Computed values

Q: What does CCSD(T)//ωB97X-D3(BJ) give for the gas-phase ion-pair formation e⁻ + Mg(OH)(OiPr) → Mg(OH)⁻ + OiPr⁺ (rearranged) + e⁻ (remark: not checked against measurements)?
A: The E<sub>th</sub> (thermochemical, 0 K) is 8.75 eV.

Task: estimate the PBE0-D3(BJ)//ωB97X-D3(BJ) result for the gas-phase dissociative ionization e⁻ + BHF → BH⁺ + F + 2 e⁻ (remark: not checked against measurements).
Answer: E<sub>th</sub> (thermochemical, 0 K) 16.09 eV

Task: estimate the PBE0-D3(BJ)//ωB97X-D3(BJ) result for the gas-phase reaction e + PbBr → Pb⁺ + Br + 2e (remark: not checked against measurements).
Answer: E<sub>th</sub> (thermochemical, 0 K) 9.91 eV

Q: What does PBE0-D3(BJ)//ωB97X-D3(BJ) give for the gas-phase dissociative ionization e⁻ + AlPhCl → AlPh + Cl⁺ + 2 e⁻ (remark: not checked against measurements)?
A: The E<sub>th</sub> (thermochemical, 0 K) is 16.69 eV.